Simulation summary

Task: estimate the HSE06 on r2SCAN geometries result for an O atom (bonded to 1 In and 2 Ga; 2.72 Å from the defect) at an O vacancy holding one H (charge -1; as H on metal; the missing O was bonded to 2 In, 1 Ga and 1 Zn; nearest metals Zn at 1.9 Å, Ga at 2.0 Å, In at 2.6 Å, In at 2.8 Å and Ga at 3.2 Å) in amorphous InGaZnO4 of low density (5.53 g/cm³) (remark: such values missed their lab check; a learned potential made the glass; metals trap two of the electrons, and in HSE06 such forms are almost never as stable as charge +1).
Answer: ¹⁷O quadrupole coupling constant (C_Q) 5.64 MHz